According to r²SCAN+rVV10, the reaction P-O + H2O → P-OH + H-O of one molecule with one P-O bond in phosphosilicate glass with one P to eight Si (modelled as Si32P4O74) (at one 1.58 Å bond picked for a low transition state and for a low product, with the attacked P bonded to 4 O, and the leaving O to 1 P and 1 Si at an angle of 147° to the bond, in the product) (remark: the glass is a bond-switching model; other bonds change too) has a distance between the attacked P and the leaving O of 3.36 Å, a P–O_mol distance at the attacked P of 1.57 Å, a separation between the incoming molecule's O and the transferred H of 2.51 Å and a separation between the departing oxygen and the hydrogen being transferred of 0.98 Å.
At the r²SCAN+rVV10 level, the reaction P-O + H2 → P-H + H-O of one molecule with one P-O bond in BPSG dielectric containing three boron and two phosphorus atoms per 14 silicon atoms (represented by Si₂₈B₆P₄O₇₅) (at one 1.58 Å bond picked for a low transition state, with the attacked P bonded to 4 O, and the leaving O to 1 P and 1 Si at an angle of 122° to the bond, with the molecule beside it, before it reacts) (remark: the glass is a bond-switching model) shows a distance between the attacked P and the leaving O of 1.58 Å, a P–H attack distance (target atom to the attacking atom of the molecule) of 5.77 Å, a d(H_attacking–H_transferred) of 0.75 Å and a separation between the departing oxygen and the hydrogen being transferred of 6.13 Å.